Calculated properties

Q: What does PBEsol + SOC + Landauer transport give for Mo-decorated Σ3 (112)[1-10] coherent twin boundary of bcc W (dopant on W site, 1.36 dopant atoms/nm²) (remark: the same calculation in r2SCAN missed its lab check on pure metals' clean boundaries; may not be converged)?
A: The RA_doped − RA_clean is -0.020 fΩ m², the RA is 1.17 fΩ m², the average probability of electron reflection is 47.8 % and the Landauer conductance per unit area is 0.4084 ×10¹⁵ S/m².